Q: What does r2SCAN give for the (010) facet of Fe₆Co₅Ni in Cmmm (11.9 Å film)?
A: The net moment is 2.29 μB/atom.